Simulation summary

1. OH-covered amorphous SiO₂ (4.1 nm⁻²), etch step (*O)3Si(OH) + HCl(g) → (*O)2SiCl(OH) + *OH (HCl breaking the Si-O back bond), initial d(Si–O) = 1.59, 1.61, 1.64, 1.65 Å at one Si site, 1.45 nm² supercell: r2SCAN+rVV10 (remark: one patch of a glass that a learned potential made; one site of one small amorphous model; the surface is metastable, as it has a lower form) product-state length of the new Si-Cl bond 2.06 Å, product-state length of the new O-H bond 0.96 Å
2. Si(111) with a full layer of F, one on each top Si atom, etch step (*Si)3Si• + CH3Cl(g) → (*Si)3SiCl + CH3(g) (the dangling bond taking Cl from CH3Cl), 1.15 nm^2 surface supercell: r2SCAN+rVV10 product-state length of the new Si-Cl bond 2.06 Å
3. (100)-oriented Si₀.₅Ge₀.₅ with a 2×1 surface whose dimer atoms each carry one Cl, etch step (*GeCl)(*Si)2SiCl + HCl(g) → (*Si)2SiCl2 + *GeHCl (HCl breaking the Si-Ge dimer bond), attack on the 2.47 Å bond of Si, initial distances to Cl, Si, Si and Ge of 2.05, 2.34, 2.36 and 2.47 Å respectively, 1.22 nm² slab cell: r2SCAN+rVV10 (remark: one random arrangement of the alloy) final-state length of the newly formed Si–Cl bond 2.05 Å, final-state length of the newly formed Ge–H bond 1.57 Å
4. pristine β-Si₃N₄(0001), etch step *Si + *NH2 + HCl(g) → *Si-Cl + NH3(g) (HCl turning NH2 into NH3; once the site has reacted with 2 HCl), supercell cross-section 1.50 nm²: r2SCAN+rVV10 (remark: the surface is metastable, as it has a lower form) final-state length of the newly formed Si–Cl bond 2.02 Å